- KTlSnTe2 in C2/m: r2SCAN+rVV10 occupied Sn 5s band center relative to the valence band maximum -6.39 eV, Sn 5p orbital occupancy per atom 2.0, Te 5s orbital occupancy per atom 1.8, occupied Te 5s band center relative to the valence band maximum -11.03 eV, Te 5p orbital occupancy per atom 4.5, occupied Te 5p band center relative to the valence band maximum -2.32 eV
- CsLuZnTeSe2 in Cmcm: r2SCAN+rVV10 occupied Zn 3d band center relative to the valence band maximum -6.81 eV, Te 5s orbital occupancy per atom 1.8, occupied Te 5s band center relative to the valence band maximum -10.93 eV, Te 5p orbital occupancy per atom 4.9, occupied Te 5p band center relative to the valence band maximum -2.18 eV, Se 4p orbital occupancy per atom 4.9
- triclinic Rb₄HgP₂S₈ in P1̄: r2SCAN+rVV10 occupied S 3p band center relative to the valence band maximum -1.94 eV
- monoclinic In₂ThSnTe₄ in P2/m: r2SCAN+rVV10 occupied Te 5p band center relative to the valence band maximum -3.02 eV
- Rb3La2BiTe6 in C2/m: r2SCAN+rVV10 occupied Bi 6s band center relative to the valence band maximum -10.16 eV, Bi 6p orbital occupancy per atom 2.4, Te 5s orbital occupancy per atom 1.8, occupied Te 5s band center relative to the valence band maximum -9.51 eV, Te 5p orbital occupancy per atom 4.8, occupied Te 5p band center relative to the valence band maximum -1.05 eV
- rhombohedral CdIn₆Br₈ in R3̄: r2SCAN+rVV10 occupied Br 4p band center relative to the valence band maximum -2.47 eV
- orthorhombic BaY₂Te₄ in Cmcm: r2SCAN+rVV10 occupied Te 5p band center relative to the valence band maximum -1.97 eV
- Cs3PbCd2Br9 in P-3m1: r2SCAN+rVV10 occupied Cd 4d band center relative to the valence band maximum -7.82 eV, Br 4p orbital occupancy per atom 5.6, occupied Br 4p band center relative to the valence band maximum -1.78 eV
- KIn3I8 in C2/m: r2SCAN+rVV10 occupied I 5p band center relative to the valence band maximum -1.66 eV
- monoclinic K₃AgPu₂Se₆ in C2/m: r2SCAN+rVV10 occupied Pu 5f band center relative to the valence band maximum -1.40 eV, Se 4p orbital occupancy per atom 4.7, occupied Se 4p band center relative to the valence band maximum -1.81 eV
- monoclinic NaCe₂Ag₃S₆ in C2/m: DFT-r2SCAN occupied S 3p band center relative to the valence band maximum -2.38 eV
- monoclinic Rb₂TlBi in P2₁/m: r2SCAN+rVV10 occupied Bi 6s band center relative to the valence band maximum -9.79 eV, Bi 6p orbital occupancy per atom 4.0, occupied Bi 6p band center relative to the valence band maximum -0.95 eV
- triclinic ZnIn₂Se₃S in P1: r2SCAN+rVV10 occupied Se 4p band center relative to the valence band maximum -2.16 eV, S 3p orbital occupancy per atom 4.8, occupied S 3p band center relative to the valence band maximum -2.49 eV
- CsNa3Pb4Cl12 in Im-3: r2SCAN+rVV10 occupied Cl 3p band center relative to the valence band maximum -2.49 eV
- rhombohedral KTlSr₂Br₆ in R3: r2SCAN+rVV10 occupied Br 4p band center relative to the valence band maximum -1.31 eV
- tetragonal KNaIn₂Cl₈ in I4̄: r2SCAN+rVV10 occupied Cl 3p band center relative to the valence band maximum -1.17 eV
- hexagonal La₉Sb₁₆Br₃ in P6₃/m: r2SCAN+rVV10 occupied Sb 5p band center relative to the valence band maximum -2.24 eV, Br 4p orbital occupancy per atom 5.3, occupied Br 4p band center relative to the valence band maximum -4.00 eV
- K2PuI4Br2 in C2/m: r2SCAN+U occupied I 5p band center relative to the valence band maximum -1.19 eV, Br 4p orbital occupancy per atom 5.4, occupied Br 4p band center relative to the valence band maximum -1.80 eV
- orthorhombic Ag₂GeS₃ in Cmc2₁: DFT-r2SCAN occupied S 3p band center relative to the valence band maximum -3.31 eV
- triclinic ZnIn₂TeS₃ in P1: r2SCAN+rVV10 occupied Te 5s band center relative to the valence band maximum -10.48 eV, Te 5p orbital occupancy per atom 4.4, occupied Te 5p band center relative to the valence band maximum -1.95 eV, S 3p orbital occupancy per atom 4.8, occupied S 3p band center relative to the valence band maximum -2.70 eV
- monoclinic BaAg₂SiSe₂S₂ in C2: r2SCAN+rVV10 occupied Se 4p band center relative to the valence band maximum -3.50 eV, S 3p orbital occupancy per atom 4.9, occupied S 3p band center relative to the valence band maximum -3.95 eV
- monoclinic LaAgSe₂ in Cc: r2SCAN+rVV10 occupied Se 4p band center relative to the valence band maximum -2.37 eV
- orthorhombic Cs₂ZnZrS₄ in Fddd: r2SCAN+rVV10 occupied S 3p band center relative to the valence band maximum -1.27 eV
- Cs2Pa2Se5 in Cmce: r2SCAN+rVV10 occupied Se 4p band center relative to the valence band maximum -3.11 eV